DFT results

aqueous oxidation of the Si-H bond of Si(AsH2)(SiH3)(OH)-H (a cluster model of silicon with arsenic) by H2O2, 3 extra explicit H2O, [etchant] = 1 M, one-step oxidation, not the lowest path found
functional: ωB97M-V/SMD//B3LYP-D4
remark: this method missed its lab check; probably too high, as this functional overestimates saddles with a long O-O bond
Gibbs free energy of activation ΔG‡ at 25 °C for the greatest climb from the reactants or any previously reached minimum: 163.2 kJ mol⁻¹

H-covered 3C-SiC(001)-2×1, band of the bend of SiH bonded to two C and Si (the higher in wavenumber of 2 such; one mode per cell) at the reacting site after the step CH3(g) + H* → CH4(g) (at a surface Si atom), 1.5 nm² supercell
functional: r2SCAN+rVV10
remark: not checked against measurements; the product may have lower forms; less sure, as it couples to atoms that were held
infrared intensity I⊥ (per cell, field perpendicular to the surface plane): 0.1 km/mol

gaseous PbCl4⁻, doublet, anion of: lead tetrachloride
functional: ωB97X-D3(BJ)
net Hirshfeld charge on the Pb atom: 0.41 e
Hirshfeld charge on each Cl atom: -0.35 e
net Hirshfeld spin population at the Pb site: 0.22
integrated spin density on each Cl atom (Hirshfeld partitioning): 0.19

Al(CH2CHCH2)(N(CH3)2)2 adsorbed on the mixed Al/Ir termination of IrAl(110)
functional: detailed balance with unit sticking on rev-vdW-DF2
remark: this method missed its lab check on binding energies
log10(kd/s⁻¹) for desorption at 200 °C: -15.4
log10(kd/s⁻¹) for desorption at 300 °C: -8.9
log10(kd/s⁻¹) for desorption at 400 °C: -4.4

elementary step SiHF3* + * → SiHF2* + F* on TaSi2(10-12) with Si termination
functional: rev-vdW-DF2
remark: not checked against measurements
ΔE of reaction with adsorbates at infinite separation: -0.19 eV

Si substitutional at the S site of freestanding single-layer 1T-HfS2
functional: dielectric-dependent range-separated hybrid r2SCAN
remark: a shallow level, mostly set by the cell's size; depends on the cell's size; one charge is never the lowest in HSE06 (negative U); such values missed their lab check
double donor level (2+/+) above Ev: 2.03 eV
double donor level (2+/+) below Ec: 1.02 eV
position of the +2/+1 defect transition level relative to E_vac: -5.46 eV

bare Rh(111) surface, F atom (bonded to Mo; F-Mo 1.87 Å) of intact adsorbed MoF6, θ = 1.01 nm⁻²
functional: RPBE ΔSCF on r2SCAN+rVV10 geometries
remark: its lab check passed, but had no case like this; a charge-transfer final state, so the main line may lie higher
F 1s core-level binding energy (CLBE, Fermi-level reference, aligned to one measured peak): 682.88 eV

MoHCp(CO) adsorbed on Mo(110)
functional: optB88-vdW//rev-vdW-DF2
remark: the same calculation in rev-vdW-DF2 missed its lab check
formation energy taking Mo(s), CH4(g), H2O(g) and H2(g) as the reference states: 4.01 eV

gaseous ZnPh2, name: diphenylzinc
functional: ωB97M-V//ωB97X-D3(BJ)
remark: the ion is at best metastable
zinc 4s content of the orbital containing the added electron in the relaxed negative ion: 40 %
carbon 2p content of the orbital containing the added electron in the relaxed negative ion: 15 %
carbon 2s content of the orbital containing the added electron in the relaxed negative ion: 9 %
fraction of the relaxed anion's excess-electron orbital outside the occupied free-atom shells: 35 %
√⟨r²⟩ of the excess-electron orbital at the anion's equilibrium structure: 2.3 Å

amorphous HfO2 on amorphous Al2O3, O atom (bonded to 3 Al at 1.73 to 1.89 Å; 1.8 Å from the defect's centre; 3.1 Å into the amorphous Al2O3 from the interface) at an O vacancy (charge +2; 1.9 Å into the amorphous Al2O3 from the interface) in a stack
functional: HSE06 ΔSCF
remark: atoms' shifts narrowly missed their lab check; one small model of the interface; includes a wider rearrangement of the stack; the band offset between the layers probably has the wrong sign
ΔEB(O 1s) referenced to the average line position inside the a-HfO2 layer without the defect: 1.46 eV

the reaction AlH2(Cp)* → AlH2* + (Cp)* on Al-terminated Al3Ti(110)
functional: harmonic transition-state theory on rev-vdW-DF2
remark: this method missed its lab check on barriers; the saddle is mainly another motion than the bond's breaking
log₁₀ of the forward rate constant kf (s⁻¹) at 200 °C: 5.0
log₁₀ of the forward rate constant kf (s⁻¹) at 300 °C: 6.4
log₁₀ of the forward rate constant kf (s⁻¹) at 400 °C: 7.5
log10 of the reverse rate constant in s⁻¹ at 300 °C, per site at unit coverages: 9.7
log10 of the reaction probability per gas-surface collision at 300 °C: 0.0

amorphous SiO2 surface with an OH density of 4.1 nm⁻², reaction [C2H3O2]* + Ru(C6H6)(chd) → [C2H3O2]Ru(C6H6)* + chd (Ru(C6H6)(chd) = (benzene)(1,3-cyclohexadiene)ruthenium) at a full inhibitor layer of acetic acid (bound by AcOH + OH* → C2H3O2* + H2O; 3.4 per nm²), 1.45 nm² slab cell, gas phase at 10 Pa
functional: transition-state theory on HSE06-D3(BJ)//r2SCAN+rVV10
remark: not checked against measurements; from a constrained structure, not a true saddle; one patch of a glass that a learned potential made; the products lie above the transition state; the slab has a lower form; with estimated vibrations
log10 of the site-normalised net rate (s⁻¹) at 150 °C, parallel reactions not considered: -30.8
log10 of the site-normalised net rate (s⁻¹) at 250 °C, parallel reactions not considered: -25.2
log10 of the site-normalised net rate (s⁻¹) at 350 °C, parallel reactions not considered: -21.4